Computed values

Calculations on NiTe2 (nickel telluride) (Pa-3, no. 205) with r2SCAN yield a mass density of 7.70 g cm⁻³, an energy above the convex hull of competing phases of 63 meV per atom, a cohesive energy (E_coh) of 3.23 eV atom⁻¹ and a total DOS at the Fermi energy of 0.16 per eV per atom. When NiTe2 (CdI2 type, P-3m1) is measured, the density is 7.52 g/cm³ (X-ray density, second preparation, X-ray powder diffraction).
Calculations on Cl1 Cs1 O3 U1 (C2/m, no. 12) with r2SCAN yield a mass density of 4.56 g cm⁻³, an energy above the convex hull of competing phases of 113 meV per atom and a cohesive energy (E_coh) of 5.48 eV atom⁻¹.